DFT results

According to DFT-PBEsol, Ru7Cu (Fm-3m, cubic) has a formation energy from the elements of 0.3 eV atom⁻¹.
At the SCAN level, Mg2SnZnO4 (P2/m) shows a formation energy from the elements of -1.9 eV atom⁻¹.
At the r2SCAN+SOC level, In7Te (Fm-3m, cubic) (remark: doubtful: it includes the strain energy of another functional's geometry) shows a formation energy from the elements of 0.0 eV atom⁻¹.
At the DFT (r2SCAN) level, Ni3CoInBi (P-6m2) shows a formation energy from the elements of 0.3 eV atom⁻¹.